the gas-phase reaction MoCp2H2 + NH3 → MoCpH2(NH2) + CpH by CCSD(T)//PBE0-D3(BJ) (remark: not checked against measurements; a ground state's spin is unsure) -> reaction enthalpy at 298 K 228.6 kJ/mol